Computed values

1. a-SiO₂ with F at an areal density of 4.1 × 10¹⁴ cm⁻², etch step (*O)2SiF2 + CF4(g) → (*O)SiF3 + *OCF3 (CF4 breaking the Si-O back bond; once the site has reacted with 1 HF), at the silicon atom that originally has 1.56 and 1.57 Å Si-F bonds and 1.60 and 1.60 Å Si-O bonds, losing the 1.60 Å bond, 1.45 nm² per cell: transition-state theory on RPBE//r2SCAN+rVV10 (remark: r2SCAN+rVV10 missed its lab check on barriers; one patch of a glass that a learned potential made; one site of one small amorphous model; the surface is metastable, as it has a lower form) log10(r/s⁻¹) for barrier crossing per vacant site from the gas at 1 Torr and 25 °C -62.2, log10(r/s⁻¹) for barrier crossing per vacant site from the gas at 1 Torr and 250 °C -34.7, log10(r/s⁻¹) for barrier crossing per vacant site from the gas at 1 Torr and 600 °C -19.9